r2SCAN ΔSCF run on amorphous In-Ga-Zn oxide (In:Ga:Zn = 3:1:2), defect-free (remark: such values missed their lab check; a learned potential made the glass) finished: change in the mean binding-energy difference O 1s less Ga 2p (relative to crystalline β-Ga2O3, mean over 7 quenched samples) = -0.39 eV, change in the mean binding-energy difference O 1s less Ga 2p (relative to crystalline β-Ga2O3, lowest of 7 quenched samples) = -0.47 eV, change in the mean binding-energy difference O 1s less Ga 2p (relative to crystalline β-Ga2O3, highest of 7 quenched samples) = -0.30 eV, 1σ spread of the change in the mean binding energy difference (O 1s − Ga 2p) across 7 quenched samples = 0.06 eV, change in the mean binding-energy difference O 1s less In 3d (relative to crystalline In2O3, mean over 7 quenched samples) = 0.02 eV, change in the mean binding-energy difference O 1s less In 3d (relative to crystalline In2O3, lowest of 7 quenched samples) = -0.05 eV
LAK ΔSCF on r2SCAN geometries run on amorphous phase of In-Ga-Zn-O with 1:3:2 cation stoichiometry, in the absence of defects (remark: such values missed their lab check; a learned potential made the glass) finished: change in the mean binding-energy difference O 1s less Ga 2p (relative to crystalline β-Ga2O3, mean over 6 quenched samples) = -0.17 eV, change in the mean binding-energy difference O 1s less Ga 2p (relative to crystalline β-Ga2O3, lowest of 6 quenched samples) = -0.27 eV, change in the mean binding-energy difference O 1s less Ga 2p (relative to crystalline β-Ga2O3, highest of 6 quenched samples) = -0.06 eV, 1σ spread of the change in the mean binding energy difference (O 1s − Ga 2p) across 6 quenched samples = 0.08 eV, change in the mean binding-energy difference O 1s less In 3d (relative to crystalline In2O3, mean over 6 quenched samples) = 0.24 eV, change in the mean binding-energy difference O 1s less In 3d (relative to crystalline In2O3, lowest of 6 quenched samples) = 0.04 eV
HSE06 ΔSCF on r2SCAN geometries run on amorphous In-Ga-Zn oxide (In:Ga:Zn = 2:1:2), defect-free (remark: such values missed their lab check; a learned potential made the glass) finished: change in the mean binding-energy difference O 1s less Ga 2p (relative to crystalline β-Ga2O3, mean over 4 quenched samples) = -0.34 eV, change in the mean binding-energy difference O 1s less Ga 2p (relative to crystalline β-Ga2O3, lowest of 4 quenched samples) = -0.43 eV, change in the mean binding-energy difference O 1s less Ga 2p (relative to crystalline β-Ga2O3, highest of 4 quenched samples) = -0.27 eV, 1σ spread of the change in the mean binding energy difference (O 1s − Ga 2p) across 4 quenched samples = 0.07 eV, change in the mean binding-energy difference O 1s less In 3d (relative to crystalline In2O3, mean over 4 quenched samples) = 0.01 eV, change in the mean binding-energy difference O 1s less In 3d (relative to crystalline In2O3, lowest of 4 quenched samples) = -0.05 eV
HSE06 ΔSCF on r2SCAN geometries run on amorphous Ga-Zn oxide (Ga:Zn = 1:1), defect-free, quenched sample 1 (remark: such values missed their lab check; a learned potential made the glass) finished: average O 1s − Ga 2p core-level binding energy difference minus that of crystalline β-Ga2O3 = -0.13 eV, avg. O 1s − Zn 2p BE separation shift (sample minus ZnO crystal) = -0.19 eV